Calculated properties

crystal  space group  case  theory  remark  result
ZrPd<sub>2</sub>Au  I4/mmm  under an applied pressure of 20 GPa  hybrid DFT (HSE06)  without LO-TO splitting  highest phonon wavenumber at q = 0 (without LO–TO splitting) 214 cm^-1
NbAgCo<sub>4</sub>  F-43m  -  hybrid DFT (HSE06)  doubtful: the run may have ended in a false, metastable or unconverged electronic or spin state  lowest optical phonon frequency at Γ (imaginary shown as negative) -233.5 cm^-1
Mg<sub>3</sub>Sn<sub>2</sub>Te<sub>5</sub>  C2/m  -  DFT-PBEsol  without LO-TO splitting  highest phonon wavenumber at q = 0 (without LO–TO splitting) 206 cm^-1
LaAuSn  P6<sub>3</sub>mc  (0001)-plane biaxial strain: +2%, cell clamped out of plane  r2SCAN+D3(BJ)  doubtful: the average over energy may be far from the value at the Fermi level itself, and can even change the other way  electronic DOS in a window of about ±0.2 eV centered on the Fermi energy 0.216 states/eV per atom
Sc2SnAs  R-3m  -  mBEEF  -  mean atomic volume 22.6 A^3/atom
W<sub>2</sub>Cr<sub>3</sub>Fe  Amm2  in the W<sub>2</sub>Cr<sub>3</sub>Mo lattice  MS1  -  electronic DOS in a window of about ±0.2 eV centered on the Fermi energy 0.757 states/eV per atom; spin polarisation of the electronic states near the Fermi level 20.44 %; max. atomic spin moment m<sub>s</sub> 1.940 Bohr magnetons
MgAu<sub>2</sub>GeS<sub>4</sub>  I-4  -  SG4  doubtful: the gap is so narrow that the bands may be inverted  reciprocal of the direction-averaged inverse hole effective mass 0.212 m_e
TaCrSiC<sub>3</sub>  P3m1  -  PET-OMat-S (machine-learned potential)  -  incompressibility 159 GPa
InHCl  Immm  -  DSH  -  theoretical direct band gap 4.218 eV
Y<sub>2</sub>Cu<sub>3</sub>Ga  Cm  -  AM05  -  electronic DOS in a window of about ±0.2 eV centered on the Fermi energy 0.658 states/eV per atom
Zn<sub>6</sub>TiO<sub>8</sub>  Fm-3m  uniaxially strained by +0.75% along [111]  rigid-ion Morse (force field)  -  mean atomic volume 9.9 A^3/atom
Sn2SiGe3  Cm  -  DFT (r2SCAN)  -  lowest optical phonon frequency at Γ (imaginary shown as negative) 65.66 cm^-1; directionally averaged lattice thermal conductivity κ<sub>L</sub> at 300 K 25.18 W/mK; isotopically pure lattice thermal conductivity κ<sub>pure</sub> at 300 K, averaged over x, y and z 27.75 W/mK